DFT results

Crystal	Case	Functional	Hirshfeld charge on the P atom [e]	Least positive Hirshfeld charge on one Cl atom [e]	Most positive Hirshfeld charge on one Cl atom [e]	Hirshfeld charge on the bis(trimethylsilyl)amido ligand [e]	Hirshfeld spin population on the P atom	Lowest Hirshfeld spin population on one Cl atom
gaseous PCl2(hmds)⁺	doublet, cation of: (bis(trimethylsilyl)amino)dichlorophosphine	ωB97X-D3(BJ)	0.44	0.08	0.10	0.38	0.52	0.12